DFT results

| crystal | symmetry | case | method | ionization potential (IP) [eV] |
|---|---|---|---|---|
| TiSn2S2Se4 | C2/m | sheet, 1 layer | HSE06+D3 | 6.2 |